At the GGA-PBEsol level, Cu2GeSe3 [Cc] (+1% uniaxial strain along [100]) shows an energy relative to the unstrained cell of 0.520 meV/atom and a uniaxial stress, positive in tension of 0.822 GPa.
At the MACE-MPA-0 (machine-learned potential) level, MnNi5Fe2 [I4/mmm] (-1% biaxial strain in the (001) plane) shows an energy relative to the unstrained cell of 1.982 meV/atom and a mean in-plane stress, positive in tension of -2.843 GPa.
At the r2SCAN+D3(BJ) level, LaFCl2 [P6_3/mmc] (+0.8% biaxial strain in the (0001) plane) shows an energy relative to the unstrained cell of 1.283 meV/atom and a mean in-plane stress, positive in tension of 1.246 GPa.
According to MACE-MPA-0 (machine-learned potential), ordered In0.6Al0.3Ga0.1P [Pm] (-3% biaxial strain in the (100) plane) has an energy relative to the unstrained cell of 21.09 meV/atom and a mean in-plane stress, positive in tension of -4.734 GPa.
According to r²SCAN, In2B2PAs3 [Cm] (-1.5% biaxial strain in the (010) plane) has an energy relative to the unstrained cell of 5.481 meV/atom and a mean in-plane stress, positive in tension of -2.921 GPa.
According to PET-OMat-S (machine-learned potential), AgCuInGaSe4 [I-4] (+3% biaxial strain in the (100) plane, other dimensions held) has an energy relative to the unstrained cell of 14.64 meV/atom and a mean in-plane stress, positive in tension of 2.860 GPa.
According to PET-MAD-S 1.6 (machine-learned potential), ordered Hf0.5Ti0.5SnS4 [C2/m] (+3.6% biaxial strain in the (001) plane, other dimensions held) has an energy relative to the unstrained cell of 20.16 meV/atom and a mean in-plane stress, positive in tension of 3.674 GPa.
At the MACE-MPA-0 (machine-learned potential) level, PtPd4Ag3Au [Imm2] (+2.25% shear strain between [001] and [100]) shows an energy relative to the unstrained cell of 1.697 meV/atom and a shear stress of 1.463 GPa.
According to r²SCAN, ordered Ga1.75Al0.25NP [P3m1] (+1.12% shear strain between [0001] and [11-20]) has an energy relative to the unstrained cell of 0.351 meV/atom and a shear stress of 0.632 GPa.
At the r²SCAN level, In4GaAlN6 [P3] (+3% shear strain between [11-20] and [1-100]) shows an energy relative to the unstrained cell of 2.804 meV/atom and a shear stress of 2.163 GPa.
According to MACE-MPA-0 (machine-learned potential), Mg2Zn3S5 [Imm2] (+0.5% uniaxial strain along [010]) has an energy relative to the unstrained cell of 0.115 meV/atom and a uniaxial stress, positive in tension of 0.339 GPa.
According to GFN1-xTB (tight binding), Nb7Mo [P4/mmm] (+1.5% biaxial strain in the (110) plane) has an energy relative to the unstrained cell of 4.367 meV/atom and a mean in-plane stress, positive in tension of 2.278 GPa.
According to r²SCAN, Hf4Nb4Mo [I4/mmm] (+2.4% uniaxial strain along [100], other dimensions held) (remark: doubtful) has an energy relative to the unstrained cell of 6.448 meV/atom.
At the PET-OMat-S (machine-learned potential) level, Co7Al [Fm-3m] (+2.25% biaxial strain in the (001) plane) shows an energy relative to the unstrained cell of 5.184 meV/atom and a mean in-plane stress, positive in tension of 2.950 GPa.
According to GGA-PBEsol, In2Si2O7 [P2_1/m] (+1.5% uniaxial strain along [100]) has an energy relative to the unstrained cell of 1.011 meV/atom and a uniaxial stress, positive in tension of 1.967 GPa.
At the PET-OMAD-S (machine-learned potential) level, Zr3Pt2NiGe3 [P3m1] (+1% biaxial strain in the (11-20) plane, other dimensions held) shows an energy relative to the unstrained cell of 3.716 meV/atom and a mean in-plane stress, positive in tension of 3.180 GPa.
According to MACE-MPA-0+D3(BJ) (machine-learned potential), ordered CdSnP0.5Sb1.5 [C2] (+2.4% biaxial strain in the (001) plane, other dimensions held) has an energy relative to the unstrained cell of 10.35 meV/atom and a mean in-plane stress, positive in tension of 2.070 GPa.
At the GGA-PBEsol level, CaTiF6 [Fm-3m] (-1% biaxial strain in the (001) plane) shows an energy relative to the unstrained cell of 1.986 meV/atom and a mean in-plane stress, positive in tension of -1.864 GPa.
According to HSE, MnCo4Te6 [R-3] (-3% biaxial strain in the (0001) plane, other dimensions held) (remark: not the ground state; doubtful) has an energy relative to the unstrained cell of 19.66 meV/atom and a mean in-plane stress, positive in tension of -5.264 GPa.
According to GGA-PBEsol, Hf3PbO [Cmcm] (-1% biaxial strain in the (010) plane) (remark: doubtful) has an energy relative to the unstrained cell of 1.466 meV/atom.
At the SevenNet-l3i5 (machine-learned potential) level, Pd2Sn3 [P6_3/mmc] (-1.5% biaxial strain in the (10-10) plane) shows an energy relative to the unstrained cell of 2.161 meV/atom and a mean in-plane stress, positive in tension of -1.024 GPa.
According to r2SCAN+D3(BJ)-ATM, α2-Ti3Al (+2.4% biaxial strain in the (10-10) plane, other dimensions held) has an energy relative to the unstrained cell of 16.58 meV/atom and a mean in-plane stress, positive in tension of 6.463 GPa.
At the PET-OMAD-S (machine-learned potential) level, YSc2In2N5 [R3m] (+0.75% uniaxial strain along [0001]) shows an energy relative to the unstrained cell of 0.620 meV/atom and a uniaxial stress, positive in tension of 2.186 GPa.
According to GGA-PBEsol, L12 Pd3Sn [Pm-3m] (-3% biaxial strain in the (111) plane) has an energy relative to the unstrained cell of 31.51 meV/atom and a mean in-plane stress, positive in tension of -11.47 GPa.
At the GGA-PBEsol level, Ge3O4 [Pbam] (+1.12% shear strain between [100] and [010]) shows an energy relative to the unstrained cell of 0.262 meV/atom and a shear stress of 0.602 GPa.
According to GGA-PBEsol, LaFeO3 [Imma] (-1.6% biaxial strain in the (001) plane) (remark: doubtful) has an energy relative to the unstrained cell of 5.313 meV/atom and a mean in-plane stress, positive in tension of -4.973 GPa.
At the r²SCAN level, Mg4Pt2Ag [R-3m] (-2.4% biaxial strain in the (0001) plane, other dimensions held) (remark: doubtful) shows an energy relative to the unstrained cell of 15.06 meV/atom.
At the r²SCAN level, corundum-type In2O3 [R-3c] (+6.75% shear strain between [1-100] and [11-20]) shows an energy relative to the unstrained cell of 12.88 meV/atom and a shear stress of 4.735 GPa.
At the WC level, zinc-blende BeS (+1.5% biaxial strain in the (111) plane, other dimensions held) shows an energy relative to the unstrained cell of 4.377 meV/atom, a mean in-plane stress, positive in tension of 3.495 GPa and a hole mass (harmonic mean over directions) of 0.482 m_e.
According to PET-OMat-S (machine-learned potential), Zr3Pt2Si4 [C2/m] (+1.5% biaxial strain in the (010) plane, other dimensions held) has an energy relative to the unstrained cell of 7.746 meV/atom and a mean in-plane stress, positive in tension of 4.726 GPa.
According to r2SCAN+D4, β-As2Te3 (+2.25% biaxial strain in the (0001) plane, other dimensions held) has an energy relative to the unstrained cell of 9.846 meV/atom and a mean in-plane stress, positive in tension of 2.399 GPa.
According to MACE-MPA-0 (machine-learned potential), ZrO2 [P4_2/nmc] (+1.5% shear strain between [100] and [001]) has an energy relative to the unstrained cell of -0.033 meV/atom and a shear stress of -0.054 GPa.